Calculated properties

| Crystal | Space group | System | Theory | Result |
|---|---|---|---|---|
| rock-salt ScS | - | +2% (001) biaxial strain | LDA | softest optical mode frequency at q = 0 (negative if unstable) 294.5 1/cm |
| TaCrMo2P4 | Pmm2 | - | PBEsol | cell volume per atom 14 Å3/atom |
| wurtzite InSb | P63mc | - | PBE | softest optical mode frequency at q = 0 (negative if unstable) 25.17 1/cm |
| HgCdS<sub>2</sub> | P-4m2, #115 | -0.75% (001) biaxial strain | GW (G0W0@PBE) | calculated bandgap energy 0.7 eV |